Calculated properties

DD-PBE0 on HSE06 geometries run on 4H-SiC [P63mc], Pt on Si's site, 4H polytype, charge -1, spin 3/2, on the hexagonal site of Si, about C3v symmetry, nucleus: C with 3 Si at 1.84 Å and 1 Pt at 2.09 Å, 2.09 Å from the atom with the most spin finished: carbon-13 contact hyperfine coupling = 11.8 MHz, ¹³C anisotropic hyperfine parameter b (A∥ = a + 2b) = 6.04 MHz, integrated spin magnetization in the atom's Voronoi volume = 0.253 electrons